Q: What does SevenNet-l3i5 (machine-learned potential) give for spinel zinc indate (Fd-3m)?
A: The cell volume per atom is 13 Å³ per atom.

Task: estimate the DFT (PBE) result for GaAl2N3 (P3m1).
Answer: lattice constant a 3.147 Å, lattice parameter c 7.710 Å, volumetric mass density 4.162 g cm⁻³, average nearest-neighbor distance ⟨dNN⟩ 1.912 Å, shortest center-to-vertex distance in the Al coordination polyhedron 1.896 Å and longest Al bond length in the first coordination shell 1.920 Å

Task: estimate the PBE+D4 result for trigonal MgZn3O4 (magnesium zinc oxide) (P3m1) ((0001) in-plane biaxial strain of +1.5%).
Answer: hole eff. mass (directional harmonic avg.) 0.803 m0

Q: What does DFT (PBEsol) give for Te (Cmmm) (remark: doubtful: it includes the strain energy of another functional's geometry)?
A: The ΔE (vs. P3121 phase) is 22.81 meV atom⁻¹.

Q: What does Stillinger-Weber (force field) give for trigonal Cd8SSe4Te3 (P3m1) ((0001) in-plane biaxial strain of +1%)?
A: The energy difference ΔE with respect to the unstrained lattice is 1.773 meV atom⁻¹ and the mean in-plane normal stress in the tension-positive convention is 0.956 GPa.

Task: estimate the DFT (PBE) result for a 2D sheet of P2S6TiV (-1.6% equibiaxial in-plane strain) (remark: doubtful).
Answer: work function Φ 4.2 eV

Q: What does PBE+U give for tetragonal Gd2O5Se2Ti2 (I4/mmm)?
A: The lattice constant a is 3.857 Å and the lattice parameter c is 24.14 Å.

Task: estimate the DFT (LDA) result for orthorhombic AsMnNaO4 (Pnma) (remark: not the ground state).
Answer: maximum local spin moment 4.452 μ_B

Task: estimate the DFT (PBE) result for monoclinic GeO12Si4Sn (C2) (at a pressure of 2 GPa).
Answer: cell volume per atom 13 Å³ per atom

Q: What does r2SCAN+D4 give for tetragonal lithium gallate (P4mm)?
A: The calculated minimum direct band gap is 1.017 eV.
Measurements on LiGaO2 (orthorhombic, Pna21) find a band gap of 5.6 eV.

Q: What does DFT (PBEsol) give for cubic AlGeLaO6Ti (F-43m) (remark: without LO-TO splitting)?
A: The highest-frequency Γ mode without LO–TO splitting is 837 cm⁻¹.

Q: What does DFT (r2SCAN) give for orthorhombic stannous fluoride?
A: The me* is 0.65 m0.

Q: What does rev-vdW-DF2 give for hexagonal B2NP (P-6m2)?
A: The cell volume per atom is 12 Å³ per atom.

Task: estimate the DFT (PBE) result for LiPdO6Cl (P312) (remark: doubtful).
Answer: hole eff. mass (directional harmonic avg.) 4.275 m0

Task: estimate the PET-OMAD-S (machine-learned potential) result for SnSi13 (R3).
Answer: elastic stiffness coefficient c44 41.09 GPa, Poisson's ratio (Hill) 0.267, empirical-model Hv 6.887 GPa, longitudinal wave speed cL in a polycrystal 7.221 km s⁻¹, speed of sound (shear waves, polycrystal) 4.070 km s⁻¹ and elastic-constant Debye temperature TD 489.8 K

Q: What does MACE-MPA-0 (machine-learned potential) give for Ta2VC2Si (I4mm)?
A: The cell volume per atom is 13 Å³ per atom.